compound & case & theory & arsenic 4p content of the orbital vacated by vertical electron removal [%] & carbon 2p content of the orbital vacated by vertical electron removal [%] & hydrogen 1s content of the orbital vacated by vertical electron removal [%] & silicon 3p content of the orbital vacated by vertical electron removal [%] & arsenic 4s content of the orbital vacated by vertical electron removal [%] & root-mean-square orbital radius r_rms of the electron removed by vertical ionization [Å] \\
\hline
gaseous AsMe2(SiMe3) & name: dimethyl(trimethylsilyl)arsine & ωB97M-V//ωB97X-D3(BJ) & 65 & 9 & 8 & 8 & 8 & 1.9 \\